Crystal  Space group  Theory  Remark  Theoretical band gap [eV]
Mg1 S16 Ti8  P3̄m1, No. 164  hybrid DFT (HSE06)  -  0.00
O6 Pr1 Pu1 Rb2  Fm3̄m, No. 225  hybrid DFT (HSE06)  4f levels left out  3.26
Ag1 Cr1 F6  P1̄, No. 2  hybrid DFT (HSE06)  -  2.46
Ac2 Rb2 Se6 U1  C2/m, No. 12  hybrid DFT (HSE06)  -  2.72